| formula | symmetry | case | functional | result |
|---|---|---|---|---|
| WMoSe₂Te₂ | P6̄m2 | (0001) plane strained biaxially by +1.5% | PBE+D3(BJ) | strain energy 5.538 meV atom⁻¹; mean in-plane stress σ∥ (positive = tensile) 2.716 GPa |
| Sb₂SeTe₂ | R3m | +1% uniaxial deformation along [112̄0] | PBE+D3(BJ) | strain energy 0.491 meV atom⁻¹; uniaxial stress σ (positive in tension) 0.535 GPa |
| CoNi₃Si₈ | Pm3̄m | -1.5% (111) biaxial strain, out-of-plane dimension fixed | PET-OMat-S (machine-learned potential) | strain energy 6.128 meV atom⁻¹; mean in-plane stress σ∥ (positive = tensile) -5.226 GPa |
| GeSi₇ | Pm | +1.2% uniaxial deformation along [001] | DFT (PBEsol) | strain energy 1.453 meV atom⁻¹; uniaxial stress σ (positive in tension) 1.914 GPa |